Calculated properties

formula & symmetry & case & functional & remark & result \\
\hline
CH3* → CH2* + H* on CH3-precovered Rh(111) (7.9 CH3/nm²) & - & in-plane cell area 1.01 nm² & harmonic transition-state theory on rev-vdW-DF2 & this method missed its lab check on clean surfaces' barriers; the layer rearranges into a higher form than its reference, and a lower one may exist; the search may have missed a lower arrangement of the layer & 200 °C forward rate constant, log10(k/s⁻¹) 9.4; 300 °C forward rate constant, log10(k/s⁻¹) 10.0; 400 °C forward rate constant, log10(k/s⁻¹) 10.5; log10 of the backward rate constant in site⁻¹ s⁻¹ at 300 °C and unit coverages 10.5 \\
CHCHCCCHO(ads) → CCCHO(ads) + C2H2(ads) on Mo(321) & - & - & RPBE//rev-vdW-DF2 & not checked against measurements & ΔE of reaction with adsorbates at infinite separation -0.85 eV \\
loss of one H atom from adsorbed CH3CHCH3 to the surface, forming CH3CCH3* and H*, on Si-terminated TiSi2 (C54) (111) & - & - & harmonic transition-state theory on r2SCAN+rVV10//rev-vdW-DF2 & the same calculation in rev-vdW-DF2 missed its lab check on barriers & 200 °C forward rate constant, log10(k/s⁻¹) 3.9; 300 °C forward rate constant, log10(k/s⁻¹) 5.4; 400 °C forward rate constant, log10(k/s⁻¹) 6.5; log10 of the backward rate constant in site⁻¹ s⁻¹ at 300 °C and unit coverages 10.3 \\
reaction 8 Al(CH3CH(CH2)CH3)3(g) + 1/2 [Ta(CH3O)5]2(g) → Al3Ta(s) + 5 Al(CH3CH(CH2)CH3)2(CH3O)(g) + 14 CH3C(CH2)CH3(g) + 7 H2(g) & - & - & rev-vdW-DF2 & this method missed its lab check, putting depositions too far uphill & electronic contribution to the reaction energy 8.84 eV; reaction free energy ΔG(T = 200 °C, pi = 1 bar for each gas) -5.80 eV; reaction free energy ΔG(T = 300 °C, pi = 1 bar for each gas) -8.42 eV; reaction free energy ΔG(T = 400 °C, pi = 1 bar for each gas) -11.05 eV \\
gas-phase dissociation BMe(NH2)⁺ → BMe⁺ + NH2 & - & - & ωB97M-V//ωB97X-D3(BJ) & not checked against measurements & energy change on dissociation at 0 K 7.36 eV \\
HfO2(-111) (monoclinic, hydroxylated, 2.3 terminal OH nm⁻² + 2.3 bridging OH nm⁻²) & - & N atom (bonded to 2 C) of intact adsorbed 1,2,4-triazole, 0.76 nm⁻² coverage & HSE06 ΔSCF on r2SCAN+rVV10 geometries & its lab check passed, but had no case like this & N 1s XPS binding energy referred to the vacuum level of the surface before adsorption and calibrated to a single measured peak 404.44 eV \\
Mn substituting for Al at the Σ5 (310)[001] symmetric tilt grain boundary in NiAl with the CsCl structure & - & one solute per 0.78 nm² of boundary area & RPBE & not checked against measurements & min E_seg vs. substitutional solute in bulk NiAl (E_seg < 0: segregation favored) -0.07 eV \\
the reaction Ru(PF3)2* → Ru(PF3)* + PF3* on Ru/Si-terminated CsCl-type RuSi(110) & - & - & rev-vdW-DF2 & an earlier saddle may be higher & Ru-F separation at the saddle point for the dissociating bond 3.44 angstrom; imaginary frequency of the transition state (magnitude, rigid slab) 53 cm⁻¹; net QTAIM charge on the adsorbate in the transition state -0.57 e; ΔZPE‡ (forward) -0.01 eV \\
CuAl2 & I4/mcm & interstitial O & DFT (r2SCAN) & not checked against measurements & E_f − E_f,min for O sites, Cu-rich limit bounded by zero native defect formation energy 0.00 eV; E_f − E_f,min for O sites, Al-rich limit bounded by zero native defect formation energy 0.00 eV; formation energy relative to the most stable O site, at the midpoint of the chemical potential range 0.00 eV \\
a free-standing (001) film of 6 cation layers cut from polar orthorhombic (Pca21) Hf0.5Zr0.5O2 & - & polar axis c, Hf and Zr in alternate planes, 1×2 cell, with 3 × (F⁻ added on the positive face and O replaced by F on the negative face) per 53 Å² cell & one-shot HSE06 on r2SCAN+rVV10 orbitals and geometries & not checked against measurements & polymorph energy of the bulk from which the slab was cut, measured from the monoclinic (P21/c) bulk 66.7 meV per cation \\
isolated system of one neutral nitrogen atom and one neutral zirconium atom & - & lowest electronic state found, head-on collision, vs. center-of-mass energy & scalar-relativistic PBE0 & not checked against measurements & minimum interatomic separation R_min in a collision at 1000 eV 0.4155 angstrom; minimum interatomic separation R_min in a collision at 3000 eV 0.2681 angstrom \\
gamma-brass Ir2Zn11 & - & - & rev-vdW-DF2 & - & shortest iridium-zinc distance 2.596 angstrom; closest Zn–Zn separation 2.592 angstrom \\
LiC6 & P6/mmm & - & LAK & not checked against measurements & spin-summed Fermi surface area 24.1 Å⁻²; vF (Fermi-surface average) 9.05 ×10⁵ m/s; density of states at the Fermi level 0.151 states/(eV atom) \\
the gas-phase dissociative electron attachment e⁻ + AlMe2(OAc) → AlMe2 + OAc⁻ & - & - & r2SCAN-D4//ωB97X-D3(BJ) & not checked against measurements & minimum energy thermochemically required for the reaction at 0 K 2.74 eV \\
a-InGaZnO4 & - & Ga atom (bonded to 5 O; 3.88 Å from the defect) at an O vacancy (charge 0; the missing O was bonded to 1 In and 3 Zn; nearest metals In at 1.6 Å, Zn at 1.8 Å, Zn at 2.2 Å, Zn at 2.6 Å and In at 3.2 Å) & LAK on r2SCAN geometries & such values missed their lab check; a learned potential made the glass; the sign means little, as η is near 1 & gallium-71 quadrupolar coupling C_Q 16.1 MHz \\
a-Si:H with 10 at.% H (H12Si108 model) & - & reaction Si-Si + NH3 → Si-NH2 + H-Si of one molecule with one Si-Si bond, at one representative 2.33 Å bond, attacked Si coordinated to 4 Si, leaving Si coordinated to 4 Si at 98°, 99° and 102° to that bond & r2SCAN+rVV10 & this method missed its lab check on reaction energies; a learned potential made the glass; other bonds change too; some cells of the glass have a lower form & ΔrG at 25 °C and gas partial pressures of 1 bar each 1.89 eV; ΔrG at 400 °C and gas partial pressures of 1 bar each 2.54 eV; ΔrG at 900 °C and gas partial pressures of 1 bar each 3.35 eV \\